Computed values

PBEsol gives La4YIn5 (101) (P4/mmm) (11.2 Å slab) a WF of 3.31 eV.

MACE-MPA-0 (machine-learned potential) gives ScAu4 (I4/m) a polycrystalline shear modulus in the Voigt-Reuss-Hill approximation of 31.38 GPa, an E_Hill of 87.16 GPa, a second-order elastic constant C11 of 158.8 GPa, a second-order elastic constant C12 of 112.9 GPa, a second-order elastic constant C13 of 118.6 GPa and a second-order elastic constant C33 of 157.0 GPa.

r2SCAN predicts that MgScAu2Si2 (P-6m2) has an E_f of -0.62 eV atom⁻¹.

PET-OMAD-S (machine-learned potential) predicts that Ir2Rh (0001) (P-3m1) (19.8 Å slab) has a surface energy γ of 2.59 J m⁻².